First-principles data

amorphous HfO2 with 6.7 OH per nm², reaction acetone → C3H5O* + H* (as an enolate), 1.19 nm² cell, gas at 10 Pa by transition-state theory on rev-vdW-DF2//r2SCAN+rVV10 (remark: this method missed its lab check on sticking probabilities; a by-product's leaving isn't counted; one patch of a glass that a learned potential made; the product can fall back, so it assumes a further step that takes 1 s; with estimated vibrations) => log₁₀ of the net reaction rate per surface site (s⁻¹) at 150 °C, side reactions ignored -11.5, log₁₀ of the net reaction rate per surface site (s⁻¹) at 250 °C, side reactions ignored -12.2, log₁₀ of the net reaction rate per surface site (s⁻¹) at 350 °C, side reactions ignored -12.7, log₁₀ of the net reaction rate per surface site (s⁻¹) at 450 °C, side reactions ignored -13.1
amorphous Al$_{2}$O$_{3}$ film surface with an areal OH density of 7.2/nm², reaction MoCl5 → MoCl4* + Cl* at a full inhibitor layer of FC6H4NH2 (bound by FC6H4NH2 + OH* → C6H5NF* + H2O; 3.6 per nm²), less one molecule per cell,, 1.11 nm² slab cell, gas phase at 10 Pa by transition-state theory on rev-vdW-DF2//r2SCAN+rVV10 (remark: not checked against measurements; an unconfirmed saddle; in the adsorbed product the ligand only bridges to the surface; one patch of a glass that a learned potential made; the product can fall back, so it assumes a further step that takes 1 s; the slab has a lower form; with estimated vibrations) => log₁₀ of the net reaction rate per surface site (s⁻¹) at 250 °C, side reactions ignored -5.2, log₁₀ of the net reaction rate per surface site (s⁻¹) at 400 °C, side reactions ignored -7.1, log₁₀ of the net reaction rate per surface site (s⁻¹) at 550 °C, side reactions ignored -8.3
α-cristobalite SiO$_{2}$(101) slab terminated by single silanols at a coverage of 4.9 nm⁻², reaction O-H* + MoCl5 → O-MoCl4* + HCl at a full inhibitor layer of (dimethylamino)trimethylsilane (bound by SiMe3(NMe2) + H* → SiC3H9* + C2H7N; 2.5 per nm²), less one molecule per cell,, 1.63 nm² slab cell, gas phase at 10 Pa by transition-state theory on r2SCAN+rVV10 (remark: not checked against measurements; an unconfirmed saddle; with estimated vibrations) => log₁₀ of the net reaction rate per surface site (s⁻¹) at 250 °C, side reactions ignored 0.7, log₁₀ of the net reaction rate per surface site (s⁻¹) at 400 °C, side reactions ignored 0.1, log₁₀ of the net reaction rate per surface site (s⁻¹) at 550 °C, side reactions ignored -0.2
Mo native oxide, modeled as a-MoO$_{3}$ with 4.1 OH/nm², reaction [C5H4N]H* + Hf(NMe2)4 → [C5H4N]Hf(NMe2)3* + HNMe2 (Hf(NMe2)4 = tetrakis(dimethylamido)hafnium) at a full inhibitor layer of pyridine (bound by pyridine → C5H4N* + H*; 2.0 per nm²), 1.46 nm² slab cell, gas phase at 10 Pa by transition-state theory on r2SCAN+rVV10 (remark: not checked against measurements; a structure isn't fully relaxed; from a constrained structure, not a true saddle; its electronic state is in doubt; one patch of a glass that a learned potential made; with estimated vibrations) => log₁₀ of the net reaction rate per surface site (s⁻¹) at 250 °C, side reactions ignored 3.8, log₁₀ of the net reaction rate per surface site (s⁻¹) at 350 °C, side reactions ignored 2.9
AlN(0001), with NH2 on three in four of the top Al atoms and NH3 on the rest, carrying the product of N-H* + Ru(cymene)(chd) → N-Ru(cymene)(chd·H)*, reaction Ru(cymene)(chd·H)* + H2 → RuH(cymene)* + chd·H2, 1.00 nm² cell, gas at 10 Pa by transition-state theory on optB88-vdW//r2SCAN+rVV10 (remark: not checked against measurements; a higher saddle may lie on the way; a lower path may exist; the polar slab has an unscreened field; the precursor's own reaction is doubtful; with estimated vibrations) => log₁₀ of the net reaction rate per surface site (s⁻¹) at 150 °C, side reactions ignored -8.6, log₁₀ of the net reaction rate per surface site (s⁻¹) at 250 °C, side reactions ignored -6.0, log₁₀ of the net reaction rate per surface site (s⁻¹) at 350 °C, side reactions ignored -4.2, log₁₀ of the net reaction rate per surface site (s⁻¹) at 450 °C, side reactions ignored -2.9
clean (0001) facet of Co, reaction [C5H7O2]* + CoCp(CO)2 → [C5H7O2]Co(C5H5)(CO)* + CO (CoCp(CO)2 = dicarbonyl(cyclopentadienyl)cobalt) at a full inhibitor layer of acetylacetone (enol) (bound by Hacac → C5H7O2* + ½ H2; 2.7 per nm²), 1.47 nm² slab cell, gas phase at 10 Pa by transition-state theory on r2SCAN+rVV10 (remark: not checked against measurements; a higher saddle may lie on the way; no saddle was found; the products lie above the transition state; with estimated vibrations) => log₁₀ of the net reaction rate per surface site (s⁻¹) at 150 °C, side reactions ignored -21.1, log₁₀ of the net reaction rate per surface site (s⁻¹) at 250 °C, side reactions ignored -17.3, log₁₀ of the net reaction rate per surface site (s⁻¹) at 350 °C, side reactions ignored -14.7
pristine C54-TiSi$_{2}$(001), reaction Hf(NMe2)4 → C8H23HfN4* + H* (by C-H scission; Hf(NMe2)4 = tetrakis(dimethylamido)hafnium) at a full inhibitor layer of pyridine (bound by pyridine → C5H4N* + H*; 3.8 per nm²), less one molecule per cell,, 1.57 nm² slab cell, gas phase at 10 Pa by transition-state theory on rev-vdW-DF2//r2SCAN+rVV10 (remark: not checked against measurements; assumes that the H is carried off; from a constrained structure, not a true saddle; its electronic state is in doubt; the slab has a lower form; with estimated vibrations) => log₁₀ of the net reaction rate per surface site (s⁻¹) at 150 °C, side reactions ignored -18.1, log₁₀ of the net reaction rate per surface site (s⁻¹) at 250 °C, side reactions ignored -16.1, log₁₀ of the net reaction rate per surface site (s⁻¹) at 350 °C, side reactions ignored -14.6
clean (110) facet of W, reaction [C4H9S]* + Mo(C6H6)2 → [C4H9S]Mo(C6H6)* + C6H6 at a full inhibitor layer of butanethiol (bound by BuSH → C4H9S* + ½ H2; 6.1 per nm²), less one molecule per cell,, 1.48 nm² slab cell, gas phase at 10 Pa by transition-state theory on rev-vdW-DF2//r2SCAN+rVV10 (remark: not checked against measurements; a spectator ligand has slipped on or left its metal; a structure isn't fully relaxed; from a constrained structure, not a true saddle; the reference layer relaxed to a lower form; the separated products may be too high; the top is only an upper limit; the top may be a constrained point on the way into the layer; with estimated vibrations) => log₁₀ of the net reaction rate per surface site (s⁻¹) at 150 °C, side reactions ignored -39.9, log₁₀ of the net reaction rate per surface site (s⁻¹) at 250 °C, side reactions ignored -32.5, log₁₀ of the net reaction rate per surface site (s⁻¹) at 350 °C, side reactions ignored -27.3
hydroxylated hexagonal La$_{2}$O$_{3}$(0001) slab with a surface OH concentration of 10.0 nm⁻², reaction Ru(tmm)(CO)3 → Ru(tmm)(CO)2* + CO (Ru(tmm)(CO)3 = tricarbonyl(trimethylenemethane)ruthenium) at a full inhibitor layer of butanethiol (bound by BuSH + OH* → C4H9S* + H2O; 5.8 per nm²), 1.20 nm² slab cell, gas phase at 10 Pa by transition-state theory on rev-vdW-DF2//r2SCAN+rVV10 (remark: not checked against measurements; from a constrained structure, not a true saddle; the final products' energy is unknown; the slab has a lower form; the surface has many forms, and lower ones may exist; with estimated vibrations) => log₁₀ of the net reaction rate per surface site (s⁻¹) at 150 °C, side reactions ignored -99.1, log₁₀ of the net reaction rate per surface site (s⁻¹) at 250 °C, side reactions ignored -80.4, log₁₀ of the net reaction rate per surface site (s⁻¹) at 350 °C, side reactions ignored -67.7
clean (111) facet of Cu, reaction Hf(NMe2)4 → Hf(NMe2)3* + NMe2* (Hf(NMe2)4 = tetrakis(dimethylamido)hafnium) at a full inhibitor layer of butanoic acid (bound by nPrCOOH → C4H7O2* + ½ H2; 6.1 per nm²), less one molecule per cell,, 1.48 nm² slab cell, gas phase at 10 Pa by transition-state theory on optB88-vdW//r2SCAN+rVV10 (remark: not checked against measurements; a higher saddle may lie on the way; a surface atom is drawn up, over an unknown barrier; an unconfirmed saddle; the inhibitors move aside, over an unknown barrier; the product can fall back, so it assumes a further step that takes 1 s; with estimated vibrations) => log₁₀ of the net reaction rate per surface site (s⁻¹) at 150 °C, side reactions ignored -40.8, log₁₀ of the net reaction rate per surface site (s⁻¹) at 250 °C, side reactions ignored -36.6, log₁₀ of the net reaction rate per surface site (s⁻¹) at 350 °C, side reactions ignored -33.6
β-Si3N4(0001) with 6.0 OH and 6.0 NH per nm², carrying the product of O-H* + Mo(NtBu)2(NMe2)2 → O-Mo(NtBu)2(NMe2)* + HNMe2, reaction Mo(NtBu)2(NMe2)* + H2 → MoH(NtBu)(NHtBu)(NMe2)*, 1.50 nm² slab cell, gas phase at 10 Pa by transition-state theory on optB88-vdW//r2SCAN+rVV10 (remark: not checked against measurements; a lower path may exist; the precursor's own reaction is doubtful; the product can fall back, so it assumes a further step that takes 1 s; the slab has a lower form; with estimated vibrations) => log₁₀ of the net reaction rate per surface site (s⁻¹) at 150 °C, side reactions ignored -15.7, log₁₀ of the net reaction rate per surface site (s⁻¹) at 250 °C, side reactions ignored -13.6, log₁₀ of the net reaction rate per surface site (s⁻¹) at 350 °C, side reactions ignored -13.3, log₁₀ of the net reaction rate per surface site (s⁻¹) at 450 °C, side reactions ignored -13.1
Si0.5Ge0.5(100), with OH on each dimer's Si and H on its Ge, on alternate sides of the row, reaction Ge-H* + MoOCl4 → Ge-(MoOCl4·H)*, 1.22 nm² cell, gas at 10 Pa by transition-state theory on HSE06-D3(BJ)//r2SCAN+rVV10 (remark: r2SCAN+rVV10 missed its lab check on sticking probabilities; an electron probably moves on adsorption; one random arrangement of the alloy; the product can fall back, so it assumes a further step that takes 1 s; with estimated vibrations) => log₁₀ of the net reaction rate per surface site (s⁻¹) at 150 °C, side reactions ignored -12.8, log₁₀ of the net reaction rate per surface site (s⁻¹) at 250 °C, side reactions ignored -10.7, log₁₀ of the net reaction rate per surface site (s⁻¹) at 350 °C, side reactions ignored -9.2, log₁₀ of the net reaction rate per surface site (s⁻¹) at 450 °C, side reactions ignored -8.3
clean (110) facet of Mo, reaction [C6H5N]H* + Al(iBu)3 → [C6H5N]Al(iBu)2* + isobutane (Al(iBu)3 = triisobutylaluminium) at a full inhibitor layer of aniline (bound by aniline → C6H6N* + ½ H2; 2.6 per nm²), 1.54 nm² slab cell, gas phase at 10 Pa by transition-state theory on r2SCAN+rVV10 (remark: not checked against measurements; with estimated vibrations) => log₁₀ of the net reaction rate per surface site (s⁻¹) at 150 °C, side reactions ignored -2.0, log₁₀ of the net reaction rate per surface site (s⁻¹) at 250 °C, side reactions ignored -2.3, log₁₀ of the net reaction rate per surface site (s⁻¹) at 350 °C, side reactions ignored -2.5
clean (0001) facet of Ru, reaction HfCp(NMe2)3 → Hf(C5H5)(NMe2)2* + NMe2* (HfCp(NMe2)3 = (cyclopentadienyl)tris(dimethylamido)hafnium) at a full inhibitor layer of butyltrihydroxysilane (bound by Si(nBu)(OH)3 → SiC4H11O3* + ½ H2; 5.1 per nm²), 1.57 nm² slab cell, gas phase at 10 Pa by transition-state theory on optB88-vdW//r2SCAN+rVV10 (remark: not checked against measurements; a surface atom is drawn up, over an unknown barrier; from a constrained structure, not a true saddle; the final products' energy is unknown; with estimated vibrations) => log₁₀ of the net reaction rate per surface site (s⁻¹) at 150 °C, side reactions ignored -62.5, log₁₀ of the net reaction rate per surface site (s⁻¹) at 250 °C, side reactions ignored -51.9, log₁₀ of the net reaction rate per surface site (s⁻¹) at 350 °C, side reactions ignored -44.7
TiN (100), bare, reaction Ru(cymene)(chd) → Ru(cymene)* + chd* (Ru(cymene)(chd) = (1,3-cyclohexadiene)(p-cymene)ruthenium) at a full inhibitor layer of acetylacetone (enol) (bound by Hacac → C5H7O2* + ½ H2; 3.4 per nm²), 1.78 nm² slab cell, gas phase at 10 Pa by transition-state theory on r2SCAN+rVV10 (remark: not checked against measurements; a surface atom is drawn up, over an unknown barrier; from a constrained structure, not a true saddle; its electronic state is in doubt; the final products' energy is unknown; with estimated vibrations) => log₁₀ of the net reaction rate per surface site (s⁻¹) at 150 °C, side reactions ignored -78.2, log₁₀ of the net reaction rate per surface site (s⁻¹) at 250 °C, side reactions ignored -63.7, log₁₀ of the net reaction rate per surface site (s⁻¹) at 350 °C, side reactions ignored -53.9
Cl/Si(100)-(2×1) at one Cl per dimer atom, reaction Mo(PhEt)2 → Mo(PhEt)* + PhEt (Mo(PhEt)2 = bis(ethylbenzene)molybdenum), 1.18 nm² slab cell, gas phase at 10 Pa by transition-state theory on HSE06-D3(BJ)//r2SCAN+rVV10 (remark: r2SCAN+rVV10 missed its lab check on sticking probabilities; a lower path may exist; a structure isn't fully relaxed; an electron probably moves on adsorption; from a constrained structure, not a true saddle; its electronic state is in doubt; with estimated vibrations) => log₁₀ of the net reaction rate per surface site (s⁻¹) at 150 °C, side reactions ignored -19.8, log₁₀ of the net reaction rate per surface site (s⁻¹) at 250 °C, side reactions ignored -16.7, log₁₀ of the net reaction rate per surface site (s⁻¹) at 350 °C, side reactions ignored -14.5, log₁₀ of the net reaction rate per surface site (s⁻¹) at 450 °C, side reactions ignored -12.9
amorphous WO$_{3}$ with 4.1 OH/nm² (model of the native oxide on W), reaction MoCl5 → MoCl4* + Cl* at a full inhibitor layer of acetic acid (bound by AcOH + OH* → C2H3O2* + H2O; 3.4 per nm²), 1.46 nm² slab cell, gas phase at 10 Pa by transition-state theory on r2SCAN+rVV10 (remark: not checked against measurements; one patch of a glass that a learned potential made; the product can fall back, so it assumes a further step that takes 1 s; with estimated vibrations) => log₁₀ of the net reaction rate per surface site (s⁻¹) at 250 °C, side reactions ignored -0.9, log₁₀ of the net reaction rate per surface site (s⁻¹) at 400 °C, side reactions ignored -3.7, log₁₀ of the net reaction rate per surface site (s⁻¹) at 550 °C, side reactions ignored -5.5
hydroxylated rutile SnO$_{2}$(110) carrying 4.7 terminal OH per nm² and 4.7 bridging OH per nm², reaction O-H* + Ru(EtCp)2 → O-Ru(EtCp)* + EtCpH (Ru(EtCp)2 = bis(ethylcyclopentadienyl)ruthenium), 1.29 nm² slab cell, gas phase at 10 Pa by transition-state theory on rev-vdW-DF2//r2SCAN+rVV10 (remark: this method missed its lab check on sticking probabilities; an electron probably moves on adsorption; sensitive to the slab's thickness) => log₁₀ of the net reaction rate per surface site (s⁻¹) at 150 °C, side reactions ignored -14.1, log₁₀ of the net reaction rate per surface site (s⁻¹) at 250 °C, side reactions ignored -11.5, log₁₀ of the net reaction rate per surface site (s⁻¹) at 350 °C, side reactions ignored -9.6, log₁₀ of the net reaction rate per surface site (s⁻¹) at 450 °C, side reactions ignored -8.2
wurtzite CoO(0001) with 5.7 bridging OH per nm² (a model of native cobalt oxide), reaction O-H* + RuCpEt(CO)2 → O-Ru(C5H5)(CO)2* + C2H6 (RuCpEt(CO)2 = dicarbonyl(cyclopentadienyl)(ethyl)ruthenium), 1.40 nm² slab cell, gas phase at 10 Pa by transition-state theory on optB88-vdW//r2SCAN+rVV10 (remark: r2SCAN+rVV10 missed its lab check on sticking probabilities; this method nearly closes the oxide's gap; with estimated vibrations) => log₁₀ of the net reaction rate per surface site (s⁻¹) at 150 °C, side reactions ignored -11.3, log₁₀ of the net reaction rate per surface site (s⁻¹) at 250 °C, side reactions ignored -9.5, log₁₀ of the net reaction rate per surface site (s⁻¹) at 350 °C, side reactions ignored -8.3, log₁₀ of the net reaction rate per surface site (s⁻¹) at 450 °C, side reactions ignored -7.3
bare Pt(111), reaction [C5H4N]* + Ru(tmm)(CO)3 → [C5H4N]Ru(tmm)(CO)2* + CO (Ru(tmm)(CO)3 = tricarbonyl(trimethylenemethane)ruthenium) at a full inhibitor layer of pyridine (bound by pyridine → C5H4N* + ½ H2; 4.2 per nm²), less one molecule per cell,, 1.67 nm² cell, gas at 10 Pa by transition-state theory on optB88-vdW//r2SCAN+rVV10 (remark: not checked against measurements; from a constrained structure, not a true saddle; the final products' energy is unknown; with estimated vibrations) => log₁₀ of the net reaction rate per surface site (s⁻¹) at 150 °C, side reactions ignored -41.2, log₁₀ of the net reaction rate per surface site (s⁻¹) at 250 °C, side reactions ignored -33.7, log₁₀ of the net reaction rate per surface site (s⁻¹) at 350 °C, side reactions ignored -28.6